Formula; Space group; System; Theory; Remark; Result
MgZrPtPd; F-43m, cubic; substitutional Cu on the Mg site (CuMg), 1 of 8 replaced; DFT-PBEsol; -; average DOS within approximately ±0.4 eV of the Fermi level 0.600 states/eV per atom
Au₁₂CuIn₃; Amm2, orthorhombic; neutral missing Au atom (VAu) (site 1 of 7), 32-site supercell; r2SCAN+D3(BJ)-ATM; -; average DOS within approximately ±0.4 eV of the Fermi level 0.304 states/eV per atom
CrB-type ScSi; -; substitutional Be on the Si site (BeSi), 1 of 14 replaced; HISS; -; average DOS within approximately ±0.4 eV of the Fermi level 0.386 states/eV per atom
MgHf₄S₈; C2/m, monoclinic; neutral missing Hf atom (VHf) (site 2 of 2), 26-site supercell; DFT-r2SCAN; -; average DOS within approximately ±0.4 eV of the Fermi level 0.008 states/eV per atom
FeCoNi₄S₈; I-4m2, tetragonal; -; DFT (LDA); -; average DOS within approximately ±0.4 eV of the Fermi level 0.548 states/eV per atom
WRh6Sn; P4/mmm; neutral Rh vacancy (next to 8 Rh and 4 Sn), 32-atom cell; DFT-PBEsol; -; average DOS within approximately ±0.4 eV of the Fermi level 0.701 states/eV per atom
Pt₃Cu₂; P4/m, tetragonal; neutral missing Pt atom (VPt) (next to 6 Cu and 6 Pt), 30-site supercell; AM05; -; average DOS within approximately ±0.4 eV of the Fermi level 0.947 states/eV per atom
Nb₃V₂W₃; Cmmm, orthorhombic; -; DFT-r2SCAN; -; "average DOS within approximately ±0.4 eV of the Fermi level 1.041 states/eV per atom; VRH shear modulus G 44.50 GPa; Hill-averaged Young's modulus 125.3 GPa; ΔE_mix vs. Cmmm V₅W₃ and Cmmm Nb₅W₃ 27.80 meV/atom; Poisson's ratio (Voigt–Reuss–Hill average) 0.407; vL (polycrystal) 4.857 km/s"
Ba₂CaScTi₂O₉; P-3m1, trigonal; -; DFT-PBEsol; -; "average DOS within approximately ±0.4 eV of the Fermi level 0.488 states/eV per atom; VRH shear modulus G 88.60 GPa; Hill-averaged Young's modulus 224.3 GPa; C11 280.3 GPa; C12 98.56 GPa; C13 101.1 GPa"
SrMgCu2; P63/mmc; neutral C interstitial, 32-atom cell; DFT-PBEsol; -; average DOS within approximately ±0.4 eV of the Fermi level 0.466 states/eV per atom
La₂Pd₃ZnGe₄; C222, orthorhombic; substitutional Cu on the Ge site (CuGe) (site 2 of 3), 1 of 12 replaced; HSEsol; -; average DOS within approximately ±0.4 eV of the Fermi level 0.333 states/eV per atom
HfZrTaS₆; P3m1, trigonal; -; rVV10; -; average DOS within approximately ±0.4 eV of the Fermi level 0.289 states/eV per atom
YCoAl₅; P4/mmm, tetragonal; substitutional Zn on the Al site (ZnAl) (12-fold site), 1 of 20 replaced; DFT-PBEsol; doubtful: the k-mesh, or the interpolation on it, may be too coarse; average DOS within approximately ±0.4 eV of the Fermi level 0.299 states/eV per atom
NbNiCuAl; F-43m; -; DFT-HSE06; -; average DOS within approximately ±0.4 eV of the Fermi level 0.365 states/eV per atom
Hf₂MnRh; P4/mmm, tetragonal; neutral Mn-on-Rh antisite defect (MnRh), 32-site supercell; DFT-r2SCAN; -; average DOS within approximately ±0.4 eV of the Fermi level 0.567 states/eV per atom
TiV3Cr8; P-4m2; -; DFT-r2SCAN; -; "average DOS within approximately ±0.4 eV of the Fermi level 0.965 states/eV per atom; ΔE_mix vs. Fd-3m TiCr₂ and Fd-3m VCr₂ -5.726 meV/atom"
TiCrAl₆; P4/mmm, tetragonal; -; DFT-r2SCAN; -; "average DOS within approximately ±0.4 eV of the Fermi level 0.343 states/eV per atom; spin polarization near the Fermi level -21.57 %; maximum site-projected spin moment 2.745 μ_B"
Hf₃Ru₄Ge; Pmmm, orthorhombic; -; DFT-r2SCAN; -; average DOS within approximately ±0.4 eV of the Fermi level 0.231 states/eV per atom
Nb₃Mn₈Si; P3m1, trigonal; neutral missing Mn atom (VMn) (next to 6 Mn), 36-site supercell; optPBE-vdW; doubtful; "average DOS within approximately ±0.4 eV of the Fermi level 1.321 states/eV per atom; spin polarization near the Fermi level 11.89 %; net spin magnetisation per cell 17.49 μ_B; maximum site-projected spin moment 2.129 μ_B"
ScBiFe₂O₆; R3, rhombohedral; substitutional Co on the Fe site (CoFe) (site 2 of 2), 12.5% Co doping; DFT-r2SCAN; -; "average DOS within approximately ±0.4 eV of the Fermi level 0.044 states/eV per atom; spin polarization near the Fermi level -60.88 %; net spin magnetisation per cell 35 μ_B; maximum site-projected spin moment 3.883 μ_B"
TiTaSi; P31m, trigonal; substitutional Sb on the Si site (SbSi) (6-fold site), 1 of 9 replaced; HSEsol; doubtful: the average over energy may be far from the value at the Fermi level itself, and can even change the other way; average DOS within approximately ±0.4 eV of the Fermi level 0.572 states/eV per atom
Pd₃In; Pm-3m, cubic; substitutional Bi on the In site (BiIn), 1 of 8 replaced; DFT-PBEsol; -; average DOS within approximately ±0.4 eV of the Fermi level 0.705 states/eV per atom
AuCu I; -; substitutional vanadium on the Cu site, 1 of 16 replaced; r2SCAN+rVV10; -; "average DOS within approximately ±0.4 eV of the Fermi level 0.339 states/eV per atom; spin polarization near the Fermi level 10.57 %; net spin magnetisation per cell 2.448 μ_B; maximum site-projected spin moment 2.298 μ_B"
UIrSi3; I4mm; Pd substituting for Ir, 1 in 5; HISS; -; "average DOS within approximately ±0.4 eV of the Fermi level 0.240 states/eV per atom; spin polarization near the Fermi level 8.26 %; net spin magnetisation per cell 13.79 μ_B; maximum site-projected spin moment 2.543 μ_B"